Calculated properties

Calculations on wurtzite SiGe (P63mc) with revPBE (remark: doubtful: it includes the strain energy of another functional's geometry) yield a relative energy E_rel (reference: I4̄m2 structure) of -326.2 meV per atom. Calculations on hexagonal ordered Sn₀.₅Ge₀.₅ (P6₃/mmc, hexagonal) with LAK (remark: doubtful: it includes the strain energy of another functional's geometry) yield a relative energy E_rel (reference: I4̄m2 structure) of 20.55 meV per atom.